First-principles data

When Ta substituting for Ag in chalcopyrite AgInS2 [I-42d] (1 in 10) is calculated with DSH, the maximum atom-resolved spin moment is 1.240 μ_B.
We ran PBEsol on a (010)-oriented surface of In₂MnNiO₆ [P2₁/c, No. 14] (thickness t = 8.0 Å) and found that its maximum atom-resolved spin moment is 2.628 μ_B.
When a neutral interstitial He atom in Ag₆NiF₈ [R-3, No. 148] (supercell size: 30 atoms) is calculated with r2SCAN, the N(E) within ~0.4 eV of EF is 0.123 states/eV per atom, the near-EF spin polarization is -62.07 %, the M_tot per cell is 4 μ_B and the maximum atom-resolved spin moment is 1.726 μ_B.
We ran PBEsol on MgCu2-type CePt₂ and found that its maximum atom-resolved spin moment is 0.510 μ_B.
We ran rev-vdW-DF2 on GeS2 [P42/nmc] and found that its elastic tensor component C33 is 27.60 GPa, its elastic tensor component C44 is 13.54 GPa and its Poisson's ratio (Voigt–Reuss–Hill average) is 0.263.
When a (100)-oriented surface of Li₂ZrO₃ [Cmmm, No. 65] (thickness t = 4.2 Å) is calculated with HSE06, the IP is 6.77 eV.
When Hf3Si [I4/mmm] is calculated with LDA, the N(E) within ~0.2 eV of EF is 0.765 states/eV per atom and the Fermi velocity averaged over the Fermi surface is 3.501 10⁵ m/s.
We ran r2SCAN on the (010) surface of Ba2GeNAs [P21/m] (10.4 Å film) and found that its computed E_gap is 0.34 eV.
We ran r2SCAN on InGa₄PAs₄ [Imm2, No. 44] and found that its volume is 23.3 Å^3/atom.
When Ge replacing Si in Mg₂Pd₃Si [R-3m, No. 166] (1 out of 4) is calculated with SCAN+rVV10 (remark: doubtful: it includes the strain energy of another functional's geometry), the substitution energy is 0.27 eV.
We ran vdW-DF2 on the (100) surface of RbSrSb [P4/nmm] (8.4 Å film) and found that its electron affinity χ is 2.44 eV.
We ran HSE06 on SnC₂N₄ [Pn-3m, No. 224] and found that its mass per unit volume is 1.715 g/cm3, its average nearest-neighbor distance ⟨dNN⟩ is 1.308 Å, its lattice constant a is 7.274 Å and its mean bond length at the Sn site for 4-fold coordination is 1.948 Å.
We ran LDA on Sn3Bi6SbAs2 [C2/m] (remark: doubtful: it includes the strain energy of another functional's geometry) and found that its formation energy referenced to the R-3m phases of SnBi₂Sb and SnBi₂As is 4.134 meV/atom.
When Al substituting for Zn in VMnRuZn [F-43m] (1 in 8) is calculated with r2SCAN (remark: doubtful), the substitution energy is -0.93 eV.
We ran r²SCAN+D3(BJ)-ATM on Si replacing P in PNO [P3₂, No. 145] (1 out of 18) and found that its M_tot per cell is 1 μ_B and its maximum atom-resolved spin moment is 0.351 μ_B.
When a (11-20)-oriented surface of CsLuTe₂ [R-3m, No. 166] (thickness t = 8.8 Å) is calculated with r²SCAN+SOC, the IP is 4.34 eV.
When PbSnS₂ [C2/m, No. 12] is calculated with TASK, the computed E_gap is 0.73 eV. In the lab, PbSnS2 (Pnma) shows an optical gap of 1.05 eV.
When Mg₂NiAg [P4/mmm, No. 123] is calculated with PET-OMat-S (machine-learned potential) (remark: without LO-TO splitting), the highest phonon wavenumber at q = 0 (without LO–TO splitting) is 277 1/cm.
We ran HSE06 on Ti₆IrCo [I4/mmm, No. 139] and found that its N(E) within ~0.2 eV of EF is 0.640 states/eV per atom, its near-EF spin polarization is 3.63 % and its maximum atom-resolved spin moment is 1.775 μ_B.
We ran r2SCAN on a (100)-oriented surface of Ni₆SnTeSe [I4mm, No. 107] (thickness t = 3.7 Å) and found that its average nearest-neighbor distance ⟨dNN⟩ is 2.379 Å, its slab thickness d between the centres of the outermost atoms is 3.345 Å and its minimum interatomic distance is 2.312 Å.
When Sc₂FeRuCo₄C₂ [I4/mmm, No. 139] is calculated with WC, the magnetization M is 0.19 μB/atom.
When AgInGeO₄ [I-4, No. 82] is calculated with SevenNet-l3i5 (machine-learned potential), the volume is 17.1 Å^3/atom.
We ran r2SCAN on Sc2CoGa [P4/mmm] and found that its lattice constant a is 3.251 Å and its unit-cell parameter c is 6.529 Å.
When HfTaS₂Se₂ [C2/m, No. 12] is calculated with r²SCAN+D3(BJ), the computed E_gap is 0.00 eV.